First-principles data

Task: estimate the HSE06 on r²SCAN geometries result for an O atom (bonded to 2 In and 1 Ga; 3.43 Å from the defect) at an O vacancy (charge +2; the missing O was bonded to 3 Ga; nearest metals Ga at 2.2 Å, Ga at 2.5 Å, Ga at 2.6 Å, Ga at 2.8 Å and Ga at 3.1 Å) in amorphous oxide of In and Ga in the atomic ratio 2:1 (remark: such values missed their lab check; a learned potential made the glass; the structure isn't a minimum in HSE06).
Answer: NQCC C_Q for ¹⁷O 5.20 MHz